Task: estimate the DFT-r2SCAN result for La$_{4}$CoIr (Cmmm, #65).
Answer: colour CIELAB (L*) 79, colour CIELAB (a*) 2, colour CIELAB (b*) 9 and colour CIELAB (C*) 10

Q: What does DFT-r2SCAN give for MgSnSiO$_{5}$ (C2/c, #15)?
A: The electrons per atom (filled shells, O 2p) is 5.2 and the band centre from the valence band top (filled shells, O 2p) is -2.65 eV.